{"formula": "NiCo3Si4", "sg": "R3", "xc": "PET-OMAD-S (machine-learned potential)", "c44 [GPa]": 102.2, "ν (Hill average)": 0.288, "speed of sound (longitudinal, polycrystalline) [km s⁻¹]": 7.370, "transverse acoustic velocity vT in polycrystalline form [km s⁻¹]": 4.019, "elastic Debye temperature θD [K]": 606.6}
{"formula": "silver tetracyanoborate", "sg": "P-43m", "case": "+2.25% [111] uniaxial strain", "xc": "RS-DDH", "calculated direct band gap [eV]": 8.220}